Simulation summary

Formula, Space group, Case, Functional, Remark, Result
Br3ClI2Rb2Zr, "Fmm2, #42", -, r²SCAN, doubtful: the cell and its end members may not have kept one structure, enthalpy of mixing ΔH_mix from the I4mm end members Rb2ZrClBr5 and Rb2ZrClI5 3.085 meV atom⁻¹
Hg2STe3Zn2, "Pm, #6", -, DFT-LDA, -, average volume per atom 28 Å3/atom
Al2CoMo, "P4/mmm, #123", -, GGA-PBEsol, not the ground state; doubtful, C13 150.2 GPa; C33 243.3 GPa; C44 126.9 GPa; isotropic Poisson ratio (VRH) 0.314; longitudinal wave velocity of the polycrystalline aggregate 6.661 km/s; shear sound speed (polycrystalline) 3.469 km/s
MgAl2HfN4, P2/m, -, r²SCAN, -, hole conductivity effective mass (directional harmonic mean) 0.488 m₀; ω_max(Γ) of the simulation cell 750.6 cm-1
In2Al2N3As, Cmm2, at 1.5 GPa, PET-OMat-S (machine-learned potential), -, lowest optical phonon frequency at Γ (imaginary shown as negative) 82.31 cm-1
Sc2ZnGeO6, R3, +5.4% shear strain between [11-20] and [1-100], HSE, -, "theoretical direct gap Eg,dir 5.240 eV"
cubic calcium metagermanate perovskite, -, -, HISS, -, "theoretical direct gap Eg,dir 5.185 eV"
AsB4PSb2, "Pmm2, #25", at 3 GPa, GGA-PBEsol, -, average volume per atom 15 Å3/atom
C2Nb3Sb2Ta, "P3m1, #156", -, PET-OMat-S (machine-learned potential), -, C44 99.42 GPa; isotropic Poisson ratio (VRH) 0.294; longitudinal wave velocity of the polycrystalline aggregate 5.459 km/s; shear sound speed (polycrystalline) 2.949 km/s; θD from the mean sound velocity 388.4 K
Ag2GaLuS4, "I-4, #82", -, GGA-PBEsol, -, θD from the mean sound velocity 182.2 K
CuMgSi2Sr, "I-4m2, #119", with the lattice vectors of SrMgAuSi2, GGA-PBEsol, -, product of resistivity and electron mean free path along the c direction 23.64 10⁻¹⁶ Ω m²
Ni2ScTi, "P4/mmm, #123", -, r2SCAN+rVV10, -, average volume per atom 14 Å3/atom
CuGaMgPt, "F-43m, #216", -, optPBE-vdW, -, electronic density of states near the Fermi level (within about 0.2 eV) 0.309 states/eV per atom; average Fermi velocity 10.47 10⁵ m/s; Voigt–Reuss–Hill shear modulus 22.83 GPa; Hill Young's modulus EH 64.22 GPa; C11 119.5 GPa; C12 111.4 GPa
As2Ga5N3, "R3m, #160", +2% isotropic strain within the (10-10) plane, SOGGA, -, lowest optical phonon frequency at Γ (imaginary shown as negative) 41.60 cm-1
AsBa4BiSb2Zn2, "Pm, #6", -, HSE, -, E_f -1.0 eV atom⁻¹
AlGaPdRu, "Pmmm, #47", with the lattice vectors of RuPdZnGa, r²SCAN, -, average nearest-neighbor distance 2.589 Å; mean bond length between the Al site and its 14 nearest neighbours 2.785 Å
B19 IrMo, -, -, SOGGA11, -, electronic density of states near the Fermi level (within about 0.2 eV) 0.692 states/eV per atom; average Fermi velocity 5.685 10⁵ m/s
tetragonal rutile stannic oxide, -, [001]–[110] shear strain: +3%, r²SCAN, -, average nearest-neighbor distance 2.057 Å; shortest center-to-vertex distance in the O coordination polyhedron 2.053 Å; first-shell O bond distance (max.) 2.087 Å
S4Ti5, "I4/m, #87", -, PET-OMat-S (machine-learned potential), -, Voigt–Reuss–Hill shear modulus 53.63 GPa; Hill Young's modulus EH 136.1 GPa; C11 148.9 GPa; C12 92.34 GPa; C13 50.02 GPa; C33 199.3 GPa
Te3TlV, "C222_1, #20", -, r²SCAN, without LO-TO splitting, highest phonon wavenumber at q = 0 (without LO–TO splitting) 294 cm-1
GeO4Si, "P1, #1", -, r²SCAN, -, mean high-frequency relative permittivity 2.640; isotropically averaged refractive index n(λ → ∞) 1.625
Ga2In2S3Se, "Cm, #8", +1% isotropic strain within the (100) plane, SevenNet-0+D3(BJ) (machine-learned potential), -, lowest optical phonon frequency at Γ (imaginary shown as negative) 32.27 cm-1
VGa, Cmcm, -0.75% biaxial strain in the (001) plane, DFT-LDA, -, average volume per atom 13 Å3/atom
HfMgSc, "P4/nmm, #129", -, HSE, -, average volume per atom 23 Å3/atom